Formula & System & Method & Remark & Relative weight of the soft mode in the phonon part of the permittivity (E ∥ c) \\
\hline
perovskite CaTiO3 with 5 Sn for Ti in 8 formula units & one quasi-random cell, stress-free, space group P1, pseudocubic axes a ≤ b ≤ c & DFT (LDA) & the same calculation in r2SCAN+rVV10 missed its lab check; the cell is polar, so this may be a frozen ferroelectric's response & 0.11 \\